Q: What does r2SCAN on HSE06 geometries give for an interstitial H atom paired with a substitutional La impurity at the Hf site (H$_\text{i}$–La$_\text{Hf}$) in hafnium oxide [Pca2$_1$] (charge +1, spin 1/2, about C1 symmetry, nucleus: Hf with 7 O at 2.02 to 2.26 Å, 4.02 Å from the atom with the most spin) (remark: a lower, rearranged state exists; the electron may be partly the host's own; the isotropic part lacks core polarization)?
A: The ¹⁷⁷Hf Fermi contact hyperfine interaction is 11.9 MHz and the axial part (A∥ − A$_{iso}$)/2 of the ¹⁷⁷Hf hyperfine tensor is 4.84 MHz.